Calculated properties

Calculations on Ti2MoSiGe5 in C2 with HSE06 yield a heat of formation of -0.37 eV/atom.
Calculations on As2O2Se in I4/mmm, No. 139 with MS0 yield a heat of formation of -0.50 eV/atom.
Calculations on CdZr3C2 in P63/mmc, No. 194 with PET-OMat-S (machine-learned potential) yield a heat of formation of -0.73 eV/atom.
With PBEsol, we obtain for Rh2VAl in Fm-3m, No. 225 a heat of formation of -0.64 eV/atom.